Simulation summary

Crystal & System & Theory & Nearest-neighbour distance d_NN of Ni (neighbour: Ge), charge 0 [Å] & Ni dopant offset from the lattice site at q = 0 [Å] & Nearest-neighbour distance d_NN of Ni (neighbour: Ge), charge -1 [Å] & Ni dopant offset from the lattice site at q = -1 [Å] & Nearest-neighbour distance d_NN of Ni (neighbour: Ge), charge -2 [Å] & Ni dopant offset from the lattice site at q = -2 [Å] \\
\hline
zinc-blende GeSi & Ni_Si defect & DD-RSH-CAM & 2.39 & 0.19 & 2.37 & 0.14 & 2.38 & 0.11 \\